Calculated properties

With ωB97M-V/SMD//B3LYP-D4 with no outer waters, we obtain for aqueous [SnCl4(H2O)2] (octahedral, singlet) an energy of the highest occupied molecular orbital of -10.760 eV, an E_LUMO (possibly a diffuse state) of -0.866 eV, an implicit solvation energy of -114.5 kJ mol⁻¹ and a μ of 12.02 D.
Calculations on [HfCl3(OH)(H2O)2] in water (six-coordinate octahedral, total spin 0) with ωB97M-V/SMD//B3LYP-D4 with no outer waters yield an energy of the highest occupied molecular orbital of -10.471 eV, an E_LUMO (possibly a diffuse state) of 0.496 eV, an implicit solvation energy of -116.6 kJ mol⁻¹ and a μ of 9.79 D.
Calculations on [Ti(C2H4NO2)(OH)3(H2O)] in water (distorted octahedral, singlet, ligand bound by 1 amine N and 1 carboxyl O; ligand, in any protonation state: glycinate) with ωB97M-V/SMD//B3LYP-D4 with no outer waters yield an energy of the highest occupied molecular orbital of -10.294 eV, an E_LUMO (possibly a diffuse state) of 0.605 eV, an implicit solvation energy of -168.6 kJ mol⁻¹ and a μ of 12.83 D.
Calculations on aqueous [GaI(H2O)5]²⁺ (octahedral, singlet) with ωB97M-V/SMD//B3LYP-D4 with no outer waters yield an energy of the highest occupied molecular orbital of -9.544 eV, an E_LUMO (possibly a diffuse state) of 0.035 eV, an implicit solvation energy of -1002.6 kJ mol⁻¹ and a dipole moment about the center of mass of 22.33 D.
Calculations on aqueous [Pb(OH)2(H2O)2] (distorted seesaw, singlet) with ωB97M-V/SMD//B3LYP-D4 with no outer waters yield an energy of the highest occupied molecular orbital of -9.235 eV, an E_LUMO (possibly a diffuse state) of 0.785 eV, an implicit solvation energy of -151.2 kJ mol⁻¹ and a μ of 7.54 D.
With ωB97M-V/SMD//B3LYP-D4 with no outer waters, we obtain for [Pd(NH3)3(OH)]⁺ dissolved in water (square planar, spin multiplicity 1) an energy of the highest occupied molecular orbital of -9.446 eV, an E_LUMO (possibly a diffuse state) of 0.782 eV, an implicit solvation energy of -319.5 kJ mol⁻¹ and a dipole moment about the center of mass of 10.30 D.
With ωB97M-V/SMD//B3LYP-D4 with no outer waters, we obtain for aqueous [WO3(H3SiO4)]⁻ (tetrahedral, singlet, ligand bound by 1 O, protonated at O ×3; ligand, in any protonation state: silicate) an energy of the highest occupied molecular orbital of -10.312 eV, an E_LUMO (possibly a diffuse state) of 0.597 eV, an implicit solvation energy of -324.1 kJ mol⁻¹ and a dipole moment about the center of mass of 9.89 D.
With ωB97M-V/SMD//B3LYP-D4 with no outer waters, we obtain for [Ga(C4H4O6)(H2O)4]⁺ dissolved in water (octahedral, singlet, ligand bound by 1 alcohol O and 1 carboxyl O, protonated at alcohol O and carboxyl O; ligand, in any protonation state: L-tartrate) an energy of the highest occupied molecular orbital of -9.884 eV, an E_LUMO (possibly a diffuse state) of 0.336 eV, an implicit solvation energy of -544.3 kJ mol⁻¹ and a dipole moment about the center of mass of 25.44 D.
Calculations on [VO2(C6H5O2)(OH)]⁻ dissolved in water (tetrahedral, singlet, ligand bound by 1 phenolic O, protonated at phenolic O; ligand, in any protonation state: catecholate) with ωB97M-V/SMD//B3LYP-D4 with no outer waters yield an energy of the highest occupied molecular orbital of -8.162 eV, an E_LUMO (possibly a diffuse state) of 0.602 eV, an implicit solvation energy of -248.8 kJ mol⁻¹ and a dipole moment about the center of mass of 8.44 D.
With ωB97M-V/SMD//B3LYP-D4 with no outer waters, we obtain for [Au(NH3)2(OH)(H2O)]²⁺(aq) (square planar, spin multiplicity 1) an energy of the highest occupied molecular orbital of -11.365 eV, an E_LUMO (possibly a diffuse state) of -1.326 eV, an implicit solvation energy of -967.6 kJ mol⁻¹ and a dipole moment about the center of mass of 7.69 D.
With ωB97M-V/SMD//B3LYP-D4 with no outer waters, we obtain for aqueous [Pb(NH3)4(H2O)]²⁺ (roughly square pyramidal, singlet) an energy of the highest occupied molecular orbital of -9.740 eV, an E_LUMO (possibly a diffuse state) of 0.576 eV, an implicit solvation energy of -824.3 kJ mol⁻¹ and a dipole moment about the center of mass of 6.83 D.
With ωB97M-V/SMD//B3LYP-D4 with no outer waters, we obtain for [SnCl3(OH)(H2O)2] in water (six-coordinate octahedral, total spin 0) an energy of the highest occupied molecular orbital of -10.728 eV, an E_LUMO (possibly a diffuse state) of -0.415 eV, an implicit solvation energy of -137.1 kJ mol⁻¹ and a μ of 13.04 D.